Calculated properties

HSE12s+SOC predicts that Ca2Pd2Ag (Immm) has a computed bandgap energy of 0.00 eV.